{"formula": "Ba2LaAg5Se6", "sg": "C2/m, #12", "xc": "r²SCAN+rVV10", "distance to the next valence band [eV]": 0.18}